Calculated properties

crystal	symmetry	system	theory	remark	magnetic moment [μB/atom]
Co2GePdSi2	P4/mmm	-	PBEsol+SOC	-	0.2
rocksalt neptunium monosulfide	-	+2.4% biaxial strain in the (001) plane, other dimensions held	DFT (LDA)	-	1.9
Ba4CuF12Ni	C2/m	-	DFT-PBEsol	doubtful	0.1
CoFe2Nb3	P4/mmm	-	DFT-r2SCAN	-	0.7
ErTiSi	P4/nmm	+2.4% biaxial strain in the (110) plane, other dimensions held	HSEsol	-	1.4
Au4CoCu5	P3m1	-	SOGGA	-	0.2
FeMnNiPt	P4mm	-	DFT (LDA)	not the ground state	1.9
Al2FeOSn4	P-3m1	-	DFT-HSE06	-	0.3
ErO8Rb3V2	P-3m1	-	PBEsol+SOC	not the ground state	0.2
Ni5Pt4	I4/mmm	+1.6% biaxial strain in the (001) plane	DFT-r2SCAN	-	0.6
B2CoO6Sr2	C2/m	-	DFT-r2SCAN	-	0.3
B2 MnPd	-	+2.4% biaxial strain in the (001) plane, other dimensions held	OFR2	not the ground state	2.2
AgSb2U	P4/nmm	-	DFT (LDA)	-	0.6
Cl12ReTe2	P-1	+2.4% uniaxial strain along [001]	B1WC	-	0.2
Ni9Sn2Zn	P4/mmm	-	DFT-r2SCAN	-	0.2
CFeY2	Immm	+1% biaxial strain in the (001) plane	DFT-PBEsol	-	0.2
CCr3P	Cmcm	-	DFT-PBEsol	doubtful	0.1
IrNi5	P-62m	at 4 GPa	DFT-r2SCAN	-	0.8
AuCo3Ni4	Cm	-	optPBE-vdW	-	0.9
AgMnSe4Sn	Imma	-	WC	-	0.4
CoMn2Si	F-43m	-	M06-SX	doubtful: the cells may be in different spin or electronic states, so their differences needn't come from the stated change	0.6
α-O	C2/m	at 3 GPa	mBJ	-	1.0
MnS2Se2V2	C2/m	spins parallel	WC	-	0.7
CoGa4Mn3	P4/mmm	-	rSCAN	-	1.0